Calculated properties

Calculations on AlGa [P-3m1, no. 164] with DFT-r2SCAN yield a density ρ of 4.77 g/cm³, a cohesion energy of 3.17 eV per atom and a DOS at EF of 0.351 per eV per atom.

Calculations on Li5AgIn4Al2Te12 [C2] with DFT-r2SCAN yield a density ρ of 4.67 g/cm³, a decomposition energy (negative if stable) of 1 meV per atom and a cohesion energy of 3.02 eV per atom.